DFT results

At the PBEsol level, Rb3OsS4 (I4/mmm) shows a ΔEf of -0.52 eV per atom.